First-principles data

PBEsol+DMFT run on HfV3Pb2C2 in P3m1 finished: largest lasting moment of a d shell in the paramagnet = 0.411 μB, largest instantaneous moment of a d shell = 1.879 μB, mass enhancement of the quasiparticles = 1.284
PBEsol+DMFT run on Au2Co2TeO6 in C2/m, no. 12, ε_biax = +1.5% in the (010) plane finished: largest lasting moment of a d shell in the paramagnet = 2.876 μB, largest instantaneous moment of a d shell = 2.901 μB
PBEsol+DMFT run on ScCoZn in Imma, no. 74 finished: largest lasting moment of a d shell in the paramagnet = 0.190 μB, largest instantaneous moment of a d shell = 1.419 μB, mass enhancement of the quasiparticles = 1.262
PBEsol+DMFT run on perovskite LuNiO3 in Pnma, no. 62, [010]–[100] shear strain: +2.25% finished: largest lasting moment of a d shell in the paramagnet = 0.689 μB, largest instantaneous moment of a d shell = 1.392 μB, mass enhancement of the quasiparticles = 2.938